formula & symmetry & system & method & remark & result \\
\hline
YFeGe2 & R-3m, #166 & (11-20)-oriented surface, slab thickness = 4.0 Å & DFT-HSE06 & not the ground state & theoretical bandgap energy 0.00 eV \\
indium disilicate (In2Si2O7) & C2/m, #12 & Cu_Si, 1 in every 6 substituted & DFT-PBEsol & - & net μ_spin per cell 3 μB; largest local magnetic moment (spin contribution) 1.046 μB \\